When triclinic ReNF5 (P-1) is calculated with r²SCAN+rVV10, the energy above competing phases is -3 meV/atom. When tetragonal RuOCl2F (P42/mnm) is calculated with r²SCAN+rVV10, the energy above competing phases is 31 meV/atom. We ran DFT-r2SCAN on monoclinic Be2LaH7 (P21) and found that its energy above competing phases is 36 meV/atom. When orthorhombic CuCsS (Cmcm) is calculated with r²SCAN+rVV10, the energy above competing phases is 46 meV/atom. When Co2WAl (Fm-3m) is calculated with DFT-r2SCAN, the energy above competing phases is 74 meV/atom. We ran r²SCAN+U on monoclinic Fe2AsO8P (C2) and found that its energy above competing phases is 36 meV/atom. When Na4HgBi2 (R-3m) is calculated with DFT-PBE, the energy above competing phases is 29 meV/atom and the states at Fermi level is 0.011 per eV per atom. When monoclinic TlNaS (P21/m) is calculated with r²SCAN+rVV10, the energy above competing phases is 15 meV/atom. When tetragonal Pb2Pd2Sr (I4/mmm) is calculated with DFT-r2SCAN, the energy above competing phases is 40 meV/atom and the states at Fermi level is 0.55 per eV per atom. When orthorhombic AlScBeS4 (Pnma) is calculated with r²SCANh, the energy above competing phases is 30 meV/atom. When K2NiP2 (Cmcm) is calculated with DFT-r2SCAN, the energy above competing phases is -35 meV/atom. When hexagonal BiBa2Rb3I4 (P63/mmc) is calculated with DFT-r2SCAN, the energy above competing phases is 25 meV/atom.